Cu2Ru3O8 [C2/m, No. 12] by r2SCAN -> per-axis rms displacement of Cu atoms from equilibrium at 0 K 0.041 Å, per-axis rms displacement of Ru atoms from equilibrium at 0 K 0.031 Å, per-axis rms displacement of O atoms from equilibrium at 0 K 0.052 Å
PbAl(OH)2F3 [P-1, No. 2] by r2SCAN+rVV10 -> per-axis rms displacement of Pb atoms from equilibrium at 0 K 0.036 Å, per-axis rms displacement of Al atoms from equilibrium at 0 K 0.046 Å, per-axis rms displacement of O atoms from equilibrium at 0 K 0.057 Å, per-axis rms displacement of H atoms from equilibrium at 0 K 0.127 Å, per-axis rms displacement of F atoms from equilibrium at 0 K 0.065 Å
chalcopyrite CuAlSe2 by r2SCAN -> per-axis rms displacement of Cu atoms from equilibrium at 0 K 0.054 Å, per-axis rms displacement of Al atoms from equilibrium at 0 K 0.052 Å, per-axis rms displacement of Se atoms from equilibrium at 0 K 0.042 Å
Ca2TiO4 [Fddd] by r2SCAN -> per-axis rms displacement of Ca atoms from equilibrium at 0 K 0.048 Å, per-axis rms displacement of Ti atoms from equilibrium at 0 K 0.040 Å, per-axis rms displacement of O atoms from equilibrium at 0 K 0.061 Å
Cs4HF3 [Pm-3m, No. 221] by r2SCAN+rVV10 -> per-axis rms displacement of Cs atoms from equilibrium at 0 K 0.050 Å, per-axis rms displacement of H atoms from equilibrium at 0 K 0.164 Å, per-axis rms displacement of F atoms from equilibrium at 0 K 0.081 Å
K3Gd(BH4)6 [P2_1/c, No. 14] by r2SCAN -> per-axis rms displacement of K atoms from equilibrium at 0 K 0.077 Å, per-axis rms displacement of Gd atoms from equilibrium at 0 K 0.043 Å, per-axis rms displacement of B atoms from equilibrium at 0 K 0.086 Å, per-axis rms displacement of H atoms from equilibrium at 0 K 0.168 Å
SrCa8As6 [R-3, No. 148] by r2SCAN+rVV10 -> per-axis rms displacement of Sr atoms from equilibrium at 0 K 0.046 Å, per-axis rms displacement of Ca atoms from equilibrium at 0 K 0.055 Å, per-axis rms displacement of As atoms from equilibrium at 0 K 0.046 Å
Nd2Co(SO4)2(TeO3)2 [P-1, No. 2] by r2SCAN+U -> per-axis rms displacement of Nd atoms from equilibrium at 0 K 0.034 Å, per-axis rms displacement of Co atoms from equilibrium at 0 K 0.042 Å, per-axis rms displacement of Te atoms from equilibrium at 0 K 0.036 Å, per-axis rms displacement of S atoms from equilibrium at 0 K 0.043 Å, per-axis rms displacement of O atoms from equilibrium at 0 K 0.063 Å
PrCuS2 [P2_1/c, No. 14] by r2SCAN -> per-axis rms displacement of Pr atoms from equilibrium at 0 K 0.035 Å, per-axis rms displacement of Cu atoms from equilibrium at 0 K 0.054 Å, per-axis rms displacement of S atoms from equilibrium at 0 K 0.050 Å
Li2MnBr4 [Cmmm, No. 65] by r2SCAN+U -> per-axis rms displacement of Li atoms from equilibrium at 0 K 0.116 Å, per-axis rms displacement of Mn atoms from equilibrium at 0 K 0.054 Å, per-axis rms displacement of Br atoms from equilibrium at 0 K 0.051 Å
Sr2O(CN2) [R-3m, No. 166] by r2SCAN -> per-axis rms displacement of Sr atoms from equilibrium at 0 K 0.042 Å, per-axis rms displacement of C atoms from equilibrium at 0 K 0.059 Å, per-axis rms displacement of O atoms from equilibrium at 0 K 0.065 Å, per-axis rms displacement of N atoms from equilibrium at 0 K 0.065 Å
YBi2O4Br [P4/mmm] by r2SCAN -> per-axis rms displacement of Y atoms from equilibrium at 0 K 0.036 Å, per-axis rms displacement of Bi atoms from equilibrium at 0 K 0.030 Å, per-axis rms displacement of O atoms from equilibrium at 0 K 0.056 Å, per-axis rms displacement of Br atoms from equilibrium at 0 K 0.051 Å
Ba2AuAs [Fm-3m] by r2SCAN+rVV10 -> per-axis rms displacement of Ba atoms from equilibrium at 0 K 0.043 Å, per-axis rms displacement of Au atoms from equilibrium at 0 K 0.045 Å, per-axis rms displacement of As atoms from equilibrium at 0 K 0.048 Å
wolframite-type ScNbO4 by r2SCAN -> per-axis rms displacement of Sc atoms from equilibrium at 0 K 0.042 Å, per-axis rms displacement of Nb atoms from equilibrium at 0 K 0.032 Å, per-axis rms displacement of O atoms from equilibrium at 0 K 0.055 Å
BaTm2NiO5 [Immm, No. 71] by r2SCAN+U -> per-axis rms displacement of Ba atoms from equilibrium at 0 K 0.037 Å, per-axis rms displacement of Tm atoms from equilibrium at 0 K 0.029 Å, per-axis rms displacement of Ni atoms from equilibrium at 0 K 0.040 Å, per-axis rms displacement of O atoms from equilibrium at 0 K 0.058 Å
Zr6CoGa2 [P-62m] by r2SCAN -> per-axis rms displacement of Zr atoms from equilibrium at 0 K 0.039 Å, per-axis rms displacement of Co atoms from equilibrium at 0 K 0.045 Å, per-axis rms displacement of Ga atoms from equilibrium at 0 K 0.044 Å
Cr2MoO6 [P42/mnm] by r2SCAN+U -> per-axis rms displacement of Cr atoms from equilibrium at 0 K 0.036 Å, per-axis rms displacement of Mo atoms from equilibrium at 0 K 0.031 Å, per-axis rms displacement of O atoms from equilibrium at 0 K 0.052 Å
SrPdAs [P6_3/mmc, No. 194] by r2SCAN -> per-axis rms displacement of Sr atoms from equilibrium at 0 K 0.045 Å, per-axis rms displacement of Pd atoms from equilibrium at 0 K 0.042 Å, per-axis rms displacement of As atoms from equilibrium at 0 K 0.045 Å
K2Sb4O11 [C2/m, No. 12] by r2SCAN -> per-axis rms displacement of K atoms from equilibrium at 0 K 0.083 Å, per-axis rms displacement of Sb atoms from equilibrium at 0 K 0.030 Å, per-axis rms displacement of O atoms from equilibrium at 0 K 0.057 Å
La5Pt2O12 [C2/m, No. 12] by r2SCAN -> per-axis rms displacement of La atoms from equilibrium at 0 K 0.032 Å, per-axis rms displacement of Pt atoms from equilibrium at 0 K 0.026 Å, per-axis rms displacement of O atoms from equilibrium at 0 K 0.056 Å
Cu4TiS4 [I-42m] by r2SCAN -> per-axis rms displacement of Cu atoms from equilibrium at 0 K 0.051 Å, per-axis rms displacement of Ti atoms from equilibrium at 0 K 0.039 Å, per-axis rms displacement of S atoms from equilibrium at 0 K 0.050 Å
CsCl-type RhIn by r2SCAN -> per-axis rms displacement of Rh atoms from equilibrium at 0 K 0.037 Å, per-axis rms displacement of In atoms from equilibrium at 0 K 0.034 Å
V2Cr2C3 [C2/m, No. 12] by r2SCAN -> per-axis rms displacement of V atoms from equilibrium at 0 K 0.036 Å, per-axis rms displacement of Cr atoms from equilibrium at 0 K 0.038 Å, per-axis rms displacement of C atoms from equilibrium at 0 K 0.050 Å
Zn3Fe8GaO16 [Pm, No. 6] by r2SCAN+U -> per-axis rms displacement of Zn atoms from equilibrium at 0 K 0.041 Å, per-axis rms displacement of Fe atoms from equilibrium at 0 K 0.040 Å, per-axis rms displacement of Ga atoms from equilibrium at 0 K 0.036 Å, per-axis rms displacement of O atoms from equilibrium at 0 K 0.053 Å
σ-Nb2Al by r2SCAN -> per-axis rms displacement of Nb atoms from equilibrium at 0 K 0.035 Å, per-axis rms displacement of Al atoms from equilibrium at 0 K 0.048 Å
InO(OH) [Pmn2_1, No. 31] by r2SCAN -> per-axis rms displacement of In atoms from equilibrium at 0 K 0.033 Å, per-axis rms displacement of O atoms from equilibrium at 0 K 0.055 Å, per-axis rms displacement of H atoms from equilibrium at 0 K 0.116 Å
Ca3VN3 [Cmcm, No. 63] by r2SCAN -> per-axis rms displacement of Ca atoms from equilibrium at 0 K 0.048 Å, per-axis rms displacement of V atoms from equilibrium at 0 K 0.038 Å, per-axis rms displacement of N atoms from equilibrium at 0 K 0.060 Å
V2B3 [Cmcm] by r2SCAN -> per-axis rms displacement of V atoms from equilibrium at 0 K 0.034 Å, per-axis rms displacement of B atoms from equilibrium at 0 K 0.051 Å
BaYAgO3 [P2_1/m, No. 11] by r2SCAN -> per-axis rms displacement of Ag atoms from equilibrium at 0 K 0.046 Å, per-axis rms displacement of Ba atoms from equilibrium at 0 K 0.042 Å, per-axis rms displacement of Y atoms from equilibrium at 0 K 0.037 Å, per-axis rms displacement of O atoms from equilibrium at 0 K 0.059 Å
Ga2V3O8 [C2/c, No. 15] by r2SCAN+U -> per-axis rms displacement of Ga atoms from equilibrium at 0 K 0.036 Å, per-axis rms displacement of V atoms from equilibrium at 0 K 0.038 Å, per-axis rms displacement of O atoms from equilibrium at 0 K 0.053 Å
Ba3Sn2O7 [I4/mmm, No. 139] by r2SCAN -> per-axis rms displacement of Ba atoms from equilibrium at 0 K 0.035 Å, per-axis rms displacement of Sn atoms from equilibrium at 0 K 0.029 Å, per-axis rms displacement of O atoms from equilibrium at 0 K 0.061 Å
MnFe4SiB2 [I4/mcm] by r2SCAN -> per-axis rms displacement of Mn atoms from equilibrium at 0 K 0.036 Å, per-axis rms displacement of Fe atoms from equilibrium at 0 K 0.038 Å, per-axis rms displacement of Si atoms from equilibrium at 0 K 0.043 Å, per-axis rms displacement of B atoms from equilibrium at 0 K 0.057 Å